Calculated properties

According to HSE06, Ag2SnTe2S (Cmc21) has a birefringence at 248 nm from the HSE06 band structure of 0.420 and a HSE06 refractive index at 248 nm of 2.51.

At the HSE06 level, Cu2CdSiS4 (Pmn21) shows a birefringence at 248 nm from the HSE06 band structure of 0.144 and a HSE06 refractive index at 248 nm of 3.06.

At the HSE06 level, Cu2SiTe2Se (Cmc21) shows a birefringence at 248 nm from the HSE06 band structure of 0.237 and a HSE06 refractive index at 248 nm of 2.64.

At the HSE06 level, SrCu2SiSe4 (I222) shows a birefringence at 248 nm from the HSE06 band structure of 0.279 and a HSE06 refractive index at 248 nm of 2.88.

At the HSE06 level, Mg3NiO4 (Pm-3m) shows a birefringence at 248 nm from the HSE06 band structure of 0.000 and a HSE06 refractive index at 248 nm of 2.07.

At the HSE06 level, Ag2CdSiO4 (I-4) shows a birefringence at 248 nm from the HSE06 band structure of 0.049 and a HSE06 refractive index at 248 nm of 2.17.

According to HSE06, MgCd2Te3 (Cc) has a birefringence at 248 nm from the HSE06 band structure of 0.142 and a HSE06 refractive index at 248 nm of 3.22.

At the HSE06 level, CaMnPF (P4/nmm) shows a birefringence at 248 nm from the HSE06 band structure of 0.484 and a HSE06 refractive index at 248 nm of 1.99.

According to HSE06, GaSiO3 (P-31m) has a birefringence at 248 nm from the HSE06 band structure of 0.149 and a HSE06 refractive index at 248 nm of 1.96.

At the HSE06 level, Cu2MgSiTe4 (I-42m) shows a birefringence at 248 nm from the HSE06 band structure of 0.496 and a HSE06 refractive index at 248 nm of 2.74.

According to HSE06, Li2ZnSnTe4 (I-42m) has a birefringence at 248 nm from the HSE06 band structure of 0.326 and a HSE06 refractive index at 248 nm of 2.80.

At the HSE06 level, Ga2GeTe (I-42d) shows a birefringence at 248 nm from the HSE06 band structure of 0.182 and a HSE06 refractive index at 248 nm of 2.50.